Computed values

We ran r²SCAN on AgAuF$_{2}$ (silver gold fluoride) [R-3m, No. 166] and found that its interband contribution to ε$_{2}$ at 3 eV is 3.1 and its interband contribution to ε$_{2}$ at 5 eV is 3.6.
When Sc$_{2}$WFe$_{3}$ intermetallic [P6$_{3}$/mmc, No. 194] is calculated with r²SCAN, the interband contribution to ε$_{2}$ at 0.5 eV is 97, the interband contribution to ε$_{2}$ at 0.75 eV is 52, the interband contribution to ε$_{2}$ at 1 eV is 41, the interband contribution to ε$_{2}$ at 1.25 eV is 38, the interband contribution to ε$_{2}$ at 1.5 eV is 27 and the interband contribution to ε$_{2}$ at 2 eV is 19.
When YAuZn$_{2}$Al intermetallic [Imm2, No. 44] is calculated with r²SCAN, the interband contribution to ε$_{2}$ at 3 eV is 11 and the interband contribution to ε$_{2}$ at 5 eV is 6.5.
When Mg$_{8}$Pt$_{2}$Ga intermetallic [C2/m, No. 12] is calculated with r²SCAN, the interband contribution to ε$_{2}$ at 3 eV is 8.3 and the interband contribution to ε$_{2}$ at 5 eV is 3.2.